HISS+SOC predicts that Te2P2S (R-3m) has a calculated band gap of 0.79 eV. AM05 gives Ru2PtNi (Cmmm) (+2.4% biaxial strain in (100), no Poisson relaxation) a calculated band gap of 0.00 eV. HSE03 gives ordered Sr0.5Ca0.5N2 (C2) a calculated band gap of 0.00 eV. DFT-PBEsol gives Ti3Co2Cu (P4/mmm) (+1.5% (001) biaxial strain) a calculated band gap of 0.00 eV.